Calculated properties

CaPd2P2 (I4/mmm), r2SCAN structure
functional: DFT (r2SCAN)
product ρλ of resistivity and mean free path (constant mean free path, along a): 16.2 ×10⁻¹⁶ Ω m²
product ρλ of resistivity and mean free path (constant mean free path, along c): 9.63 ×10⁻¹⁶ Ω m²
product ρλ of resistivity and mean free path (constant mean free path, from the conductivity's mean over directions): 13.2 ×10⁻¹⁶ Ω m²

c-In$_{2}$O$_{3}$, point defect Ce$_\text{In}$, 24d Wyckoff site with 6 oxygen neighbors, average site–O distance 2.19 Å
functional: r2SCAN with HSE06 band edges + a polaron self-interaction correction
remark: less sure for a partly filled d or f shell; the host's gap may be too narrow; not checked against measurements
transition level above valence band (+1/0): 2.05 eV
transition level below conduction band (+1/0): 0.55 eV

gas-phase proton-transfer reaction RhF$_{6}$ + N$_{2}$H$_{4}$ → Rh(NH$_{2}$NH)F$_{5}$ + HF
functional: PBE0-D3(BJ)//ωB97X-D3(BJ)
remark: the same calculation in ωB97M-V missed its lab check on transition metals' reaction enthalpies; a species has a lower, rearranged form; a species is a high-lying quartet, not what would really form
reaction enthalpy at 298 K: -289.1 kJ/mol

gaseous Nb(O)H, name: hydridooxoniobium
functional: ωB97M-V//ωB97X-D3(BJ)
remark: a ground state's spin is unsure; spin-contaminated
change in the anion's energy on relaxing from the neutral's geometry: -0.09 eV

regular Si-O bond near the interface of SiO2 on the polar faces of GaN, 1.3 Å into the amorphous SiO2 from interface 1, the Ga face, (0001), of GaN against SiO2, total charge 0, reaction: among the atoms of Si-O + H2, a step that breaks Ga-O and H-H and forms Ga-H and O-H
functional: r2SCAN+rVV10
remark: one path at one site in one model; a more direct path may be much lower; not checked against measurements
energy of the transition state relative to the neutral site alone and H2 in the gas: 2.52 eV

rhombohedral BaTiO3 (R3m), Cu on Ba's site
functional: r2SCAN with HSE06 band edges
remark: less sure for a partly filled d or f shell; the host's gap is unsure; this method missed its lab check
transition level above valence band (+1/0): 1.57 eV
transition level below conduction band (+1/0): 2.39 eV
transition level above valence band (0/-1): 2.64 eV
transition level below conduction band (0/-1): 1.32 eV

amorphous Al2O3 with 7.2 OH per nm², reaction O-H* + HfCp(OMe)3 → O-Hf(C5H5)(OMe)2* + MeOH (HfCp(OMe)3 = (cyclopentadienyl)trimethoxohafnium), 1.11 nm² cell
functional: optB88-vdW//r2SCAN+rVV10
remark: r2SCAN+rVV10 missed its lab check on barriers; a lower path may exist; one patch of a glass that a learned potential made; the slab has a lower form
activation barrier (from the adsorbed state): 0.19 eV
transition-state energy (relative to the separated reactants): -1.78 eV

amorphous oxide with a metal composition of In:Ga:Zn = 2:2:1, O atom (bonded to 1 In, 2 Ga and 1 Zn; 3.64 Å from the defect) at interstitial H (charge -1; as a hydroxyl; nearest metals Ga at 2.3 Å, In at 2.7 Å, Ga at 2.9 Å, In at 2.9 Å and Ga at 2.9 Å)
functional: DFT (r2SCAN)
remark: such values missed their lab check; a learned potential made the glass; metals trap two of the electrons, and in HSE06 such forms are almost never as stable as charge +1
quadrupole coupling C_Q of ¹⁷O: 3.61 MHz
field-gradient asymmetry η: 0.41

single Mn atom on freestanding monolayer 1H-TaS$_{2}$ with an O_S substitutional defect in the upper face, transition state for permeation through the layer
functional: rev-vdW-DF2
height above the sheet's mid-plane: -0.69 Å
Bader charge of Mn: 0.72 e
Hirshfeld moment of Mn: 1.89 μB
net spin moment: 2.06 μB
shortest Mn-O distance: 1.98 Å
shortest Mn-S distance: 2.19 Å

Ti-doped antipolar orthorhombic Pbca Hf$_{0.5}$Zr$_{0.5}$O$_{2}$ with 6.25% of the cation sites occupied by Ti, in-plane lattice fixed to the polar phase's (111) plane at +2% biaxial strain, most stable orientation of this phase, one Hf$_{15}$Zr$_{15}$Ti$_{2}$O$_{64}$ special quasirandom structure
functional: DFT (r2SCAN)
remark: not checked against measurements
shortest edge of the pseudocubic cell: 5.058 Å
middle edge of the pseudocubic cell: 5.106 Å
longest edge of the pseudocubic cell: 5.287 Å

anatase polymorph of TiO$_{2}$ with 1 O-site vacancy and substitution of 2 Ti by Sc per 12 formula units, energetically preferred among sampled configurations, mechanically free, P1 structure, axes a ≤ b of the anatase parent cell
functional: DFT (LDA)
remark: not checked against measurements; includes local shifts around the defects
mean polar displacement of Ti along a: 0.008 Å
mean polar displacement of Ti along b: 0.010 Å
mean polar displacement of Ti along c: 0.013 Å

single Sn adatom on Ru(0001), with a quarter layer of O in hcp hollows (2×2), no reaction with the surface
functional: DFT-PBEsol
remark: the same calculation in r2SCAN+rVV10 missed its lab check; the program warned about an electronic state
binding energy against the free atom (positive if bound): 4.38 eV

Hf$_{2}$Si (I4/mcm), point defect V$_\text{Si}$
functional: RPBE + dilute-defect thermodynamics
remark: not checked against measurements
effective formation energy at low temperature (stoichiometric crystal): 2.45 eV

F at the coincidence boundary between Mo (110) and hexagonal wurtzite AlN (000$\bar{1}$) terminated by N, Γ = 1/0.84 atoms/nm², 6:5 interface supercell, twisted by 19.5°, AlN lattice strained 1.4% and -0.6%
functional: DFT (r2SCAN)
remark: not checked against measurements; an idealized interface, with no sites tried inside the AlN; a lower, rearranged form isn't counted; a lower, rearranged form on a fracture surface isn't counted; includes a transfer of charge that parted faces wouldn't have
free-surface segregation energy from a substitutional site in bulk Mo (negative if bound) (solute on the AlN fracture surface): -3.63 eV

amorphous In-Ga-O with In:Ga = 1:2, O atom (neighbours Ga at 1.82 Å (which has 3 O), Ga at 1.90 Å (6 O), In at 2.16 Å (6 O); 3.12 Å from the defect) at an O vacancy (charge +1; the missing O was bonded to 2 In and 2 Ga; nearest metals Ga at 1.7 Å, In at 2.0 Å, In at 2.4 Å, Ga at 2.5 Å and Ga at 3.4 Å)
functional: DFT (r2SCAN)
remark: not checked against measurements; a learned potential made the glass; this form is never the stable one in HSE06
isotropic ¹⁷O hyperfine coupling: -26.2 MHz
principal ¹⁷O hyperfine value (smallest in size): -16.8 MHz
principal ¹⁷O hyperfine value (middle in size): -17.2 MHz
principal ¹⁷O hyperfine value (largest in size): -44.6 MHz

phosphorus-doped 2H-WSe$_{2}$ (P63/mmc) at a doping concentration of 2.0×10²¹ cm⁻³ (6.25% of Se sites), periodically doped bulk layered solid, neutral dopants, cell held at the pristine r2SCAN+rVV10 size and shape, no spin-orbit interaction
functional: r2SCAN on r2SCAN+rVV10 geometries
remark: not checked against measurements
energy of the conduction valley at 0.25 of the way from K to H relative to the band edge (undoped host): 0.255 eV
change on doping in the energy of the conduction valley at 0.25 of the way from K to H relative to the band edge: -0.066 eV
depth of the valence valley at K below the valence band edge (undoped host): 0.225 eV
change on doping in the depth of the valence valley at K below the valence band edge: 0.269 eV